- MgHg3S3Se (R3m), (11-20) surface, 8.3 Å film: r²SCAN ⟨dNN⟩ 2.477 Å, z_max − z_min of the slab's atomic positions 7.164 Å, minimum interatomic distance 2.392 Å